DFT results

At the GW (G₀W₀@HSE06) level, CsScS2 (C2/c) shows a calculated band gap of 4.9 eV.

At the DFT-PBEsol level, Ta2WCN2 (Amm2) shows a lowest optical phonon at the zone centre (negative if imaginary) of 147.2 cm⁻¹.

According to rSCAN, Ga4NP2As (Pmm2) (remark: doubtful: it includes the strain energy of another functional's geometry) has a formation energy of -0.4 eV/atom.

According to B1WC, RbScO2 (P4/nmm) has a calculated band gap of 5.1 eV.